DFT results

pristine (-111) facet of monoclinic-phase ZrO2, ordered monolayer of the alcohol C8H18O (R-OH → RO* + H*, R = octyl, H* on a surface anion) | r2SCAN+rVV10 on rev-vdW-DF2 geometries (remark: this kind of calculation missed its lab check; at one density or more, protons moved, so the layer isn't quite the equation's product) | surface coverage giving the lowest energy per molecule, out of 2.25 and 4.51 2.25 molecules/nm²
bare (101)-oriented anatase TiO2 substrate, ordered monolayer of the carboxylic acid C13H23F3O2 (R-COOH → RCOO* + H*, R = 12,12,12-trifluorododecyl, H* on a surface anion) | BEEF-vdW on rev-vdW-DF2 geometries (remark: this kind of calculation missed its lab check; at one density or more, protons moved, so the layer isn't quite the equation's product) | molecular areal density of lowest energy per molecule (candidates 2.58, 3.45 and 3.88) 3.45 molecules/nm²